Computed values

Formula; Space group; Method; Index of refraction at 43° to the b-axis for a wavelength of 589 nm; Index of refraction at 24° to the a-axis for a wavelength of 589 nm; n (λ = 589 nm, E at 14° to c)
AuRu(PO4)2; P-1; r2SCAN shifted to the HSE06 gap; 2.45; 3.22; 4.98